Simulation summary

Within ωB97M-V//r2SCAN+rVV10, the reaction Ru(C5H5)(CO)2* + H2 → RuH(CO)2* + CpH on amorphous SiO2 with 4.1 OH per nm², carrying the product of O-H* + RuCpEt(CO)2 → O-Ru(C5H5)(CO)2* + C2H6 (in-plane cell area 1.45 nm²) (remark: not checked against measurements; one patch of a glass that a learned potential made; other bonds change too; the precursor's own reaction is doubtful; the slab has a lower form) is found to have a reaction energy to the adsorbed products, relative to the separated reactants of 1.06 eV and a reaction energy for desorption of the gaseous product of 0.40 eV. The band of the antisymmetric Si-C stretch of CH3 bonded to Si (mixed with the rock of CH3 bonded to Si; one mode per cell) at the reacting site after the step Si-H* + SiMe3(NMe2) → Si-SiMe3* + HNMe2 on Si(110), with one H on each top Si atom (1.3 nm² cell) was studied in rev-vdW-DF2 (remark: the product may have lower forms), where its ω_harm equals 670 cm-1. The reaction Si-CH3 + NH3 → Si-NH2 + CH4 of one molecule with one Si-CH3 bond in organosilica glass (SiCOH) with equimolar CH3 and Si (model composition Si22C22O33H66) (for one representative 1.84 Å Si–C bond, attacked Si coordinated by 3 O and 1 C, leaving C by 3 H and 1 Si, at 109°, 111° and 113° to the breaking bond) was studied in r2SCAN+rVV10 (remark: not checked against measurements; the glass is a bond-switching model; other bonds change too), where its energy of the molecular precursor state relative to the gas-phase molecule plus the empty glass equals 0.35 eV. single-layer NbOCl2 with the NbOI2-type structure (at +2% strain along the halogen-bridged axis with the other axis held, relaxed from a polar start) was studied in DFT-LDA (remark: not checked against measurements), where its 2D stress along the metal-oxygen chain axis (positive if tensile) equals 0.12 N/m and its 2D stress along the halogen-bridged axis (positive if tensile) equals 1.31 N/m. Within rev-vdW-DF2, IrO(EtCp) adsorbed on Ir(111) is found to have a net Bader charge of the adsorbate of -0.14 e, a ΔWF on adsorption, 1.03 nm² per adsorbate of -0.75 eV and a highest unscaled harmonic adsorbate frequency ω_max of 3076 cm-1. Within HSE06 on r2SCAN geometries, a Zn atom (bonded to 4 O; 3.57 Å from the defect) at an O vacancy (charge 0; the missing O was bonded to 3 In and 1 Ga; nearest metals In at 2.0 Å, Ga at 2.0 Å, In at 2.2 Å, In at 2.5 Å and Zn at 3.5 Å) in underdense amorphous InGaZnO4 of density 4.75 g/cm³ (remark: such values missed their lab check; a learned potential made the glass; the sign means little, as η is near 1) is found to have a ⁶⁷Zn quadrupolar coupling constant C_Q of -21.0 MHz. A C atom (in C2H5O; bonded to 3 H and C) of reacted MeCHO (turned into C2H5O (with H from the slab, on Ru)) on Ru(0001) fully covered with fcc-site H (adsorbed at a surface density of 0.99 × 10¹⁴ per cm²) was studied in r2SCAN ΔSCF on r2SCAN+rVV10 geometries (remark: not checked against measurements; other products may be lower; the hole is probably overscreened in this small cell), where its core-level C 1s binding-energy shift (relative to C bonded to 3 H and C in gaseous MeCHO, after adding the adsorbate-free surface's work function) equals -1.60 eV and its final-state (screening) part of the C 1s shift (relative to C bonded to 3 H and C in gaseous MeCHO, after adding the adsorbate-free surface's work function) equals -1.91 eV. Al-terminated L12 Al3Sc(100) with 15.7 O atoms per nm², deposited at random and annealed (averaged over 2 configurations, surface cell area 134 Å²) was studied in r²SCAN (remark: not checked against measurements), where its fraction of reflected electrons with conserved in-plane wavevector equals 0.46 and its fraction of electron reflection that is interband equals 0.32. Within HSE06-D3//r2SCAN+rVV10, adsorbed TaI5 on hydroxylated alpha-Al2O3(0001), 15.3 bridging OH/nm² (undissociated, 0.73 molecules/nm²) (remark: not checked against measurements; a bond of the surface opens) is found to have an adsorption energy E_ads (negative = exothermic) of -2.12 eV. Within scalar-relativistic r2SCAN, an isolated pair of neutral Cs and La atoms (lowest electronic state found, classical scattering by the repulsive part of the potential, Cs striking La at rest, by laboratory energy) (remark: not checked against measurements) is found to have a nuclear stopping cross section at 196 eV of 670 eV Å², a nuclear stopping cross section at 587 eV of 1210 eV Å², a nuclear stopping cross section at 1957 eV of 2140 eV Å² and a nuclear stopping cross section at 5870 eV of 3370 eV Å². Within HSE, the O-site N dopant in amorphous InGaZnO (In/Ga/Zn = 3/2/1) (at an O site with original Ga–O bonds of 1.85 and 1.97 Å and In–O bonds of 2.25 and 2.63 Å) (remark: a learned potential made the glass; not checked against measurements, and a related check on crystals missed; a single hole may be bound too weakly; one site in one model) is found to have an Ec − ε(+/0) of 1.27 eV and an ε(+/0) − Ev of 1.23 eV. N_O in amorphous In-Ga oxide (In:Ga = 1:5) (O site originally coordinated by three Ga atoms at 1.85, 1.90 and 1.91 Å) was studied in r²SCAN (remark: a learned potential made the glass; not checked against measurements, and a related check on crystals missed; one site in one model), where its reaction energy for filling the oxygen vacancy with ½N2 (charge state 0 → -1, Fermi level at the CBM, negative if favorable) equals -1.69 eV and its reaction energy for filling the oxygen vacancy with ½N2 (charge state +2 → -1, Fermi level at the CBM, negative if favorable) equals -1.75 eV.